Simulation summary

Calculations on Sc(C2H5)I2(ads) → ScI2(ads) + C2H5(ads) on mixed-terminated (Al/Sc) Al3Sc(111) with harmonic transition-state theory on RPBE//rev-vdW-DF2 yield a log10 of the forward rate constant in s⁻¹ (200 °C) of 6.6, a log10 of the forward rate constant in s⁻¹ (300 °C) of 7.7, a log10 of the forward rate constant in s⁻¹ (400 °C) of 8.4 and a log10 of the backward rate constant in s⁻¹ (300 °C, per site at unit coverages) of 9.7.